Calculated properties

orthorhombic Zr4AgAu3Zn8 in No. 44 / HSE06 / formation enthalpy: -0.35 eV per atom
monoclinic TaMo3Se4Te4 in No. 8, neutral antisite Te on the Mo sublattice (TeMo) (site 3 of 3), periodic cell with 24 atoms / r²SCAN+rVV10 / N(E) within ~0.4 eV of E_F: 0.215 states/eV per atom
monoclinic SrBiO2Br in No. 11, (110) slab, d_slab = 10.8 Å / HSE06 / calculated E_g (direct): 4.350 eV
monoclinic ZnSeF in No. 5, (100) slab, d_slab = 17.0 Å / HSE06 / VBM depth below vacuum: 6.28 eV
CsRbTlBi, (010) film, about 9 Å thick (on the ordered crystal's own axes) / r2SCAN / conduction band minimum below the vacuum level: 2.17 eV
monoclinic ordered Zr0.25Ti0.75O2 in No. 6 / HSE06 / median optical transition energy: 8.515 eV / excess enthalpy over a mechanical mixture of Pnma TiO2 and Pnma ZrO2: 31.94 meV atom⁻¹
Mg4La2PtAg in Amm2, neutral Mg vacancy (next to 2 Ag, 5 La, 4 Mg and 1 Pt), 32-atom cell / EV93 / N(E) within ~0.4 eV of E_F: 0.642 states/eV per atom
orthorhombic Ca2AgIn in No. 51, (110) slab, d_slab = 9.1 Å / SevenNet-0 (machine-learned potential) / surface energy γ: 0.50 J/m²
monoclinic Be2Zn2Te3S in No. 8 / PBEsol / formation enthalpy: -0.41 eV per atom
CrAlF6 in R-3, neutral Al vacancy, 32-atom cell / optB88-vdW / cell spin magnetic moment: 9 μ_B / maximum spin magnetic moment on a single atom: 2.708 μ_B
Ag5Al, slab cut parallel to the (10-10) plane, ~9 Å slab cut parallel to the {11-20} planes of the hexagonal parent structure / HSE06 / electron work function: 4.21 eV
orthorhombic Pb3S2Se in No. 71, (001) slab, d_slab = 12.7 Å / r2SCAN / conduction band minimum below the vacuum level: 3.25 eV
tetragonal CaNi2Ga2 in No. 129 / PET-OMat-S (machine-learned potential) / formation enthalpy: -0.44 eV per atom
tetragonal ScPd9Ag2 in No. 123, neutral antisite Ag on the Pd sublattice (AgPd) (site 1 of 4), periodic cell with 24 atoms / r2SCAN / average outward displacement of the defect's nearest neighbors: 0.000 Å / greatest distance moved by any host atom: 0.005 Å
trigonal TaWN in No. 157, (10-10) slab, d_slab = 4.5 Å / HSE06 / calculated bandgap energy: 0.00 eV
cubic SbRh3 in No. 221 / PET-OMAD-S (machine-learned potential) / cell volume per atom: 14.9 Å3/atom